freestanding (101)-oriented tetragonal HfO2 (P42/nmc) thin film with a thickness of 5 cation layers, clean surfaces, relaxed under symmetry constraints at biaxial strain ε = +3%, indices of the 3.6 × 3.6 × 5.2 Å bulk cell | r2SCAN+rVV10 (remark: not checked against measurements; keeps its phase only while its symmetry is held) | surface excess stress parallel to the cell edge of length 7.34 Å (positive values indicate tension) 6.25 N/m | surface stress σ_s perpendicular to the 7.34 Å cell vector (negative if compressive) 4.34 N/m | shear surface stress along the 7.34 Å cell edge (absolute value) 0.00 N/m